Simulation summary

At the PBEsol level, the band of the bend of OH bonded to Ga (one mode per cell) at the reacting site before the step O-H* + O-SiMe2(NMe2)* → (O)2SiMe2* + HNMe2 (earlier: SiMe2(NMe2)2 binds at O-H and loses NMe2 as HNMe2) on amorphous InGaZnO4 with 6.9 OH/nm² (1.2 nm² surface cell) (remark: not checked against measurements; one small patch, and a learned potential made the glass; rough, from few k-points) shows an infrared band strength per cell, summed over the two in-plane axes of 54 km/mol.
According to RPBE//r2SCAN+rVV10, the reaction O-Si(NMe2)3* + H2O → O-Si(NMe2)2(OH)* + HNMe2 (co-reactant's ligand exchange; following O-H* + Si(NMe2)4 → O-Si(NMe2)3* + HNMe2; the grafted Si is bonded to one O of the surface) on α-cristobalite SiO2(101) with 4.9 single silanols per nm² (1.63 nm² cell) (remark: not checked against measurements) has an adsorption energy E_ads of the reactant (negative = exothermic) of -0.33 eV, an E(separated products) − E(separated reactants) of -0.83 eV, an overall reaction energy at the most favourable site found (isolated reactants → isolated products) of -1.08 eV, an E(adsorbed products before desorption) − E(separated reactants) of -0.72 eV and a gaseous product desorption energy of -0.11 eV.
According to HSE06 on r2SCAN geometries, AlAs:Te (F-43m, [Te] = 1.4×10²¹ cm⁻³, 6.25% of the As sublattice) (without spin-orbit coupling, periodic arrangement of neutral dopant atoms, undoped bulk r2SCAN cell dimensions) (remark: not checked against measurements) has a number of delocalised electrons contributed per dopant of 1 and a computed E_g (undoped host) of 2.085 eV.
At the HSE06 on r2SCAN+rVV10 geometries level, Gd-doped polar orthorhombic HfO2 (Pca2₁) with Gd on 12.5% of cation sites and charge-compensating vacancies on 3.12% of O sites ((111) film, 0% biaxial strain, Hf28Gd4O62 SQS cell, homogeneous polarization switching via Pbcm with O crossing the cation planes) (remark: 4f levels left out) shows a computed energy band gap (at the transition state) of 4.91 eV.
At the CCSD(T) with measured sublimation enthalpies and rev-vdW-DF2's formation energy of the solid level, the reaction Ti(N(CH3)2)4(g) + SiH3N(CH3)2(g) → TiSi(s) + HN(CH3)2(g) + 4 CH3NCH2(g) + 3 H2(g) shows a reaction enthalpy at 298 K of 4.48 eV.
According to r2SCAN+rVV10, the etch step *AsH + HF(g) → F (on 1 Ga) + *AsH-H (HF splitting its H-F bond; once the site has reacted with 1 HF) on In0.5Ga0.5As(110) (clean surface) (cell area 1.46 nm²) (remark: the alloy is an ordered stand-in) has a change in surface-normal dipole per cell with products adsorbed vs. the pre-reaction surface (outward positive) of -0.05 e Å.
At the rev-vdW-DF2//r2SCAN+rVV10 level, the reaction HBr(g) → Br(surface) + 1/2 H2(g) on initially clean GaAs(110) after adsorption of 4.4 Br atoms per nm² (1.35 nm² supercell) (remark: r2SCAN+rVV10 missed its lab check on metals; a rebuilt layer, which a real surface needn't reach) shows a mean energy change of the reaction on going from zero to this coverage of -1.07 eV.
At the PBEsol on HSE06 geometries level, N on O's site next to interstitial H in hexagonal La2O3 in P-3m1 (charge -1, spin 1/2, on the O site with 6 La at a mean 2.73 Å, about C3v symmetry, nucleus: La with 7 O at 2.36 to 2.82 Å, 4.23 Å from the atom with the most spin, mean of 3 alike) (remark: this charge is never the stable one) shows a N↑ − N↓ in the atom's Voronoi cell of 0.044 electrons.
At the PBEsol on HSE06 geometries level, substitutional Co on the Ti site (CoTi) in tetragonal strontium titanate in I4/mcm, tetragonal (charge 0, spin 1/2, about C1 symmetry, nucleus: Co with 6 O at 1.82 to 1.95 Å, part of the defect and with the most spin) (remark: not checked against measurements; some of the distortion may be the host's own) shows a ⁵⁹Co nuclear quadrupole coupling constant of -127 MHz.
At the transition-state theory on RPBE//r2SCAN+rVV10 level, the reaction AlMe2Cl → AlMeCl* + Me* (dissociative adsorption) on bare TiN film surface, (100) orientation (1.16 nm² supercell) (remark: r2SCAN+rVV10 missed its lab check on barriers; its electronic state is in doubt) shows a log10 k_ads→TS (k in s⁻¹) at 100 °C of -11.0, a log10 k_ads→TS (k in s⁻¹) at 200 °C of -5.9, a log10 k_ads→TS (k in s⁻¹) at 300 °C of -2.5 and a log10 k_ads→TS (k in s⁻¹) at 400 °C of -0.2.
At the r2SCAN+rVV10 on rescaled r2SCAN geometries level, a Cl interstitial defect (Cl(i)) in iridium monosilicide in Pnma, orthorhombic (p(Cl2) = 1 bar, compound formation neglected) (remark: not checked against measurements; the small cell strains the interstitial, raising its energy) shows a common logarithm of the equilibrium Cl-to-host atom ratio in solid solution at 100 °C of -69.2, a common logarithm of the equilibrium Cl-to-host atom ratio in solid solution at 400 °C of -40.5 and a common logarithm of the equilibrium Cl-to-host atom ratio in solid solution at 800 °C of -27.1.
At the B2GP-PLYP-D3(BJ)//ωB97X-D3(BJ) level, the gas-phase ion-pair formation e⁻ + SiMe3(hfac) → SiMe3⁺ + hfac⁻ + e⁻ (hfac: hexafluoroacetylacetonato) (remark: not checked against measurements) shows a thermochemical onset at 0 K of 6.75 eV.